Task: estimate the r²SCAN+rVV10 result for the band of the antisymmetric C-H stretch of CH3 bonded to Ga (4 modes per cell) at the reacting site after the step GaMe3 → GaMe2* + Me* on pristine Ir(111) (1.0 nm² surface cell) (remark: such values missed their lab check in r2SCAN+rVV10; the product may have lower forms).
Answer: harmonic freq. (intensity-weighted avg.) 3113 cm-1, 0→1 transition wavenumber (Morse oscillator estimate) 2982 cm-1 and harmonic wavenumber ν̃ of the deuterated analogue (D instead of H) 2305 cm-1

Q: What does LAK on r²SCAN geometries give for an In atom (bonded to 4 O; to 5 O without the defect; 2.55 Å from the defect) at an O vacancy (charge 0; the missing O was bonded to 2 In and 2 Zn; nearest metals Zn at 1.6 Å, Zn at 1.8 Å, In at 1.8 Å, In at 2.5 Å and Zn at 3.7 Å) in In-Ga-Zn oxide (amorphous, 3:1:1 metal atomic ratio) (remark: such values missed their lab check, which had only other elements; a learned potential made the glass)?
A: The indium-115 quadrupolar coupling C_Q is 243 MHz.

Task: estimate the r2SCAN result for an O atom (bonded to 2 In and 2 Zn; 3.05 Å from the defect) at an O vacancy with one H 2.2 Å away (charge -1; as H on metal; the missing O was bonded to 3 In and 1 Ga; the metals nearest to the vacant site are Ga at 1.6 Å, In at 2.2 Å, In at 2.5 Å, In at 2.5 Å and Ga at 3.4 Å) in amorphous In-Ga-Zn oxide (In:Ga:Zn = 2:1:2) (remark: such values missed their lab check; a learned potential made the glass; it may ionize in a larger cell; metals trap two of the electrons, and in HSE06 such forms are almost never as stable as charge +1).
Answer: C_Q(¹⁷O) 1.37 MHz and η (EFG) 0.86

Q: What does HSE06 give for a substitutional Ca impurity at the Al site (Ca_Al) in ordered Ga0.5Al0.5Sb (P-4m2, tetragonal) (chemically ordered alloy) (remark: spin-orbit coupling matters here, and is left out; may be too deep; not checked against measurements)?
A: The acceptor level (1-/0) above Ev is 0.17 eV and the acceptor level (1-/0) below Ec is 0.92 eV.

Q: What does r2SCAN give for an O atom (bonded to 3 In and 1 Zn; 4.00 Å from the defect) at an O vacancy holding one H (charge -1; as H on metal; the missing O was bonded to 4 In; nearest metals In at 1.9 Å, In at 2.0 Å, In at 2.3 Å, In at 2.9 Å and Zn at 3.7 Å) in amorphous In-Zn-O with In:Zn = 5:1 (remark: not checked against measurements; a learned potential made the glass; it may ionize in a larger cell; metals trap two of the electrons, and in HSE06 such forms are almost never as stable as charge +1; without the cell's charged background, about 0.2 eV higher per unit of positive charge; with the core hole its sign may differ)?
A: The initial-state O 1s core-level binding energy shift relative to the O average in the defect-free film is 0.14 eV and the O 1s binding energy shift without final-state effects, relative to the same atom in the absence of the defect is 0.13 eV.

Q: What does r2SCAN give for wurtzite AlN with Mg on 8.33% of the cation sites and Zr on 8.33% of the cation sites ((0001) film at +3% biaxial strain, one quasi-random Al40Mg4Zr4N48 cell, lowest unconstrained path found for polarization reversal in 48 formula units) (remark: not checked against measurements)?
A: The barrier height for polarization switching is 62.5 meV per formula unit.

Task: estimate the r²SCAN molecular dynamics result for the recoil ejection of SiF2 from the surface of HF-modified (2.8 nm⁻²) reconstructed a-SiO2 surface with OH (centre-of-mass kick of 20.83 eV on SiF2 along the outward normal, anchored by 2 Si-O bonds, Si 3.09 Å under the highest atom, 1.45 nm² cell, 0 K, one trajectory, fragment defined as the kicked atoms plus attached ligands, excluding any that came off) (remark: a learned potential made the glass).
Answer: departing fragment's kinetic energy normal to the surface at 6.9 fs 18.95 eV, departing fragment's kinetic energy normal to the surface at 13.7 fs 15.22 eV, departing fragment's kinetic energy normal to the surface at 22.53 fs 10.64 eV, departing fragment's kinetic energy normal to the surface at 32.47 fs 6.72 eV, departing fragment's kinetic energy normal to the surface at 45.17 fs 3.79 eV and departing fragment's kinetic energy normal to the surface at 63.17 fs 1.36 eV

Q: What does r2SCAN give for an In atom (bonded to 6 O; to 5 O without the defect; 2.70 Å from the defect) at interstitial H (charge -1; as a hydroxyl; nearest metals In at 2.5 Å, Zn at 2.6 Å, In at 2.7 Å, In at 2.7 Å and Zn at 2.8 Å) in In-Ga-Zn oxide (amorphous, 1:2:1 metal atomic ratio) (remark: such values missed their lab check, which had only other elements; a learned potential made the glass; it may ionize in a larger cell; metals trap two of the electrons, and in HSE06 such forms are almost never as stable as charge +1; includes a lasting rearrangement of the glass)?
A: The indium-115 quadrupolar coupling C_Q is 240 MHz and the η (EFG) is 0.82.

Task: estimate the HSE06 result for a substitutional K impurity at the Ga site (K_Ga) in CuAu-I Ga0.5Al0.5As (chemically ordered alloy) (remark: a charge may not be stable).
Answer: zero-phonon energy for electron capture at a centre of charge -1 0.93 eV, lattice reorganization energy λ (e⁻ capture, initial q = -1) 0.25 eV, mean energy of the phonons coupled to electron capture by a center of charge -1 21 meV, classical electron capture barrier for charge state -1 0.46 eV, free-to-bound emission peak (radiative electron capture, initial q = -1) 0.68 eV and PL band width W(300 K) for electron capture by the -1 state 0.27 eV

Q: What does TASK give for V_O near an interface of Hf0.5Zr0.5O2/SiO2/Si(001) (lower Si(001) face, interface 4 with a-SiO2, site 2.2 Å into the SiO2, bonded to 2 Si) (remark: one site in one model; shallow levels aren't counted)?
A: The single stable charge state over the full range of EF in the Si gap is 0.00 e.

Task: estimate the HSE06 result for interstitial H in amorphous InGaZnO4 of low density (4.75 g/cm³) (Fermi level at the conduction band minimum, against ½H2) (remark: a learned potential made the glass; the activation energy is too high, to judge by measurements).
Answer: standard deviation over samples of the minimum E_form plus long-range migration barrier, charge state +1 0.16 eV

Task: estimate the HSE06-D3(BJ)//r²SCAN+rVV10 result for the reaction Zr(tfac)2* + 2 F* → ZrF2(tfac)2(g) (tfac = trifluoroacetylacetonate) at the added Zr atom (originally bonded to 6 F) on β-ZrF4(100) with one added ZrF4 unit (1.54 nm² supercell) (remark: not checked against measurements).
Answer: E_des(etch product) 2.43 eV

Task: estimate the PBEsol on r²SCAN+rVV10 geometries result for a free-standing (-111) film of 6 cation layers cut from monoclinic (P21/c) ZrO2 (with 2 H2O taken up on each face, doped with 2 Gd for Zr and 1 O vacancy per 44 Å² cell, dopants in the second cation layer) (remark: not checked against measurements).
Answer: solution energy E_sol referenced to C-type Gd2O3 and monoclinic ZrO2 0.360 eV per Gd

Task: estimate the r²SCAN + T-matrix and Boltzmann transport result for a substitutional Se impurity at the O site (Se_O) in m-HfO2 (3-fold coordinated O site, q = 0, Se off-center after relaxation, orientational average) (remark: this method missed its lab check; the host's anharmonic force constants fit less well than usual).
Answer: defect concentration nd that lowers κL by 10% at room temperature 3.8e+19 cm⁻³ and defect concentration nd that lowers κL by 50% at room temperature 6.1e+20 cm⁻³

Task: estimate the r²SCAN+rVV10 on rev-vdW-DF2 geometries result for an ordered monolayer of the sulfonic acid C12H26O3S (R-SO3H → RSO3* + H*, R = dodecyl, H* on a surface anion) on bare tetragonal SrTiO3(001), SrO-ended (packing density 2.2 molecules/nm², 2 per supercell) (remark: not checked against measurements).
Answer: per-molecule reaction energy ΔEr (from the uncoated surface and gaseous reactant, ΔEr < 0 favorable) -3.97 eV

Q: What does ωB97M-V//ωB97X-D3(BJ) give for the gas-phase oxidative addition Ir(Me-amd)(CO) + H2 → IrH2(Me-amd)(CO) (Me-amd: N,N'-dimethylacetamidinate) (remark: this method missed its lab check on transition metals' reaction enthalpies)?
A: The 298 K reaction enthalpy is -182.0 kJ/mol, the ΔG_rxn (100 °C, 1 bar) is -136.4 kJ/mol, the ΔG_rxn (200 °C, 1 bar) is -123.8 kJ/mol, the ΔG_rxn (300 °C, 1 bar) is -111.1 kJ/mol and the ΔG_rxn (400 °C, 1 bar) is -98.4 kJ/mol.

Q: What does r2SCAN give for an O atom (bonded to 3 In; to 4 In without the defect; 3.04 Å from the defect) at an O vacancy holding one H (charge +1; as H on metal; the missing O was bonded to 3 In and 1 Ga; nearest metals Ga at 1.9 Å, In at 2.3 Å, In at 2.5 Å, In at 2.8 Å and In at 3.5 Å) in amorphous In-Ga-Zn oxide (In:Ga:Zn = 10:1:1) (remark: not checked against measurements; a learned potential made the glass; without the cell's charged background, about 0.2 eV higher per unit of positive charge; with the core hole its sign may differ)?
A: The initial-state O 1s core-level binding energy shift relative to the O average in the defect-free film is 0.13 eV and the O 1s binding energy shift without final-state effects, relative to the same atom in the absence of the defect is 0.06 eV.

Q: What does RPBE on r²SCAN geometries give for solute Pt atoms in VN (P-6m2, hexagonal) (chemical-potential range limited by precipitation of the pure elements or by vacancies forming spontaneously, without other compounds as competing phases) (remark: the same calculation in r2SCAN missed its lab check; this route is in doubt)?
A: The equilibrium activation energy for diffusion by the V vacancy mechanism, relative to its most stable site (V-rich limit) is 5.96 eV and the equilibrium activation energy for diffusion by the V vacancy mechanism, relative to its most stable site (N-rich limit) is 4.02 eV.

Q: What does r²SCAN with HSE06 band edges + a polaron self-interaction correction give for Te on S's site in Zn4SeS3 (P-43m) (an ordered alloy) (remark: not converged with the cell's size; may be too deep; the host's gap may be too narrow)?
A: The donor level (0/1+) above Ev is 0.17 eV and the donor level (0/1+) below Ec is 2.86 eV.

Task: estimate the rev-vdW-DF2 result for the band of the antisymmetric Mo-Cl stretch of Cl bonded to Mo and Ru (one mode per cell) at the reacting site after the step MoCl4* → MoCl3* + Cl* (earlier: MoCl5 dissociates at its bond to Cl) on pristine Ru(0001) (1.0 nm² surface cell) (remark: such values missed their lab check in r2SCAN+rVV10; the product may have lower forms).
Answer: vibrational frequency in the harmonic approximation 308 cm-1

Q: What does HSE06-D3(BJ)//r²SCAN+rVV10 give for the etch step (*N)(*O)2Si(NH2) + HF(g) + H2O(g) → (*N)(*O)SiF(NH2) + *OH + H2O(g) (HF breaking the Si-O back bond, with H2O as the proton's relay) on NH2/OH/NH-terminated a-Si2N2O (1.7, 3.4 and 3.4 groups/nm², respectively) (Si center, neighbors before reaction O (1.63 Å), O (1.64 Å), N (1.71 Å) and N (1.72 Å), scission of the 1.63 Å bond, 1.18 nm² cell) (remark: not checked against measurements; one patch of a glass that a learned potential made; one site of one small amorphous model; the surface is metastable, as it has a lower form)?
A: The E_coads (both molecules before reaction, negative when bound) is -1.60 eV and the reaction energy ΔE at the most favourable site found (isolated reactants to isolated products) is -0.61 eV.

Q: What does r²SCAN with a full core hole give for an O atom (neighbours Ga at 1.90 Å (which has 4 O), Ga at 1.90 Å (4 O), Ga at 1.95 Å (4 O); 2.37 Å from the defect) at an O vacancy (charge +2; the missing O was bonded to 2 Ga and 2 Zn; nearest metals Ga at 2.2 Å, Zn at 2.4 Å, Ga at 2.4 Å, Zn at 2.7 Å and Zn at 2.8 Å) in amorphous Ga-Zn oxide (Ga:Zn = 2:1) (1 eV broadening, energy scale calibrated to ZnO's measured peak) (remark: not checked against measurements; a learned potential made the glass)?
A: The O K-edge σ_abs at peak 1 of 4 is 1.30 Mb, the O K-edge XAS peak cross-section (peak 2 of 4) is 0.62 Mb, the O K-edge absorption cross section at the 3rd of 4 peaks is 0.70 Mb and the O K-edge XAS intensity at the top of peak 4 of 4 (as a cross section) is 0.73 Mb.

Q: What does r2SCAN give for a Zn atom (with a share of the trapped electrons; neighbours O at 1.95 and 1.95 Å; nearest metal In at 2.60 Å; 4.07 Å from the defect) at interstitial H (charge -1; as a hydroxyl; nearest metals Zn at 2.5 Å, Zn at 2.5 Å, Zn at 2.6 Å, Zn at 2.7 Å and In at 2.9 Å) in amorphous In-Zn oxide (In:Zn = 1:5) (remark: such values missed their lab check; a learned potential made the glass; it may ionize in a larger cell; metals trap two of the electrons, and in HSE06 such forms are almost never as stable as charge +1; includes a lasting rearrangement of the glass)?
A: The C_Q(⁶⁷Zn) is 38.4 MHz and the η (EFG) is 0.48.

Q: What does harmonic transition-state theory on rev-vdW-DF2 give for CH3CH(CH3)OH* → CH3CH(CH3)O* + H* on Mo(110) precovered with 10.7 O/nm² (supercell area of 1.12 nm²) (remark: this method missed its lab check on clean surfaces' barriers; the layer has a lower arrangement that the search missed; any barrier to entering the layer is left out; may be too fast, as any rise to the separated fragments isn't counted)?
A: The log10(reaction probability per collision from the gas) at 300 °C, site blocking by the layer ignored is 0.0.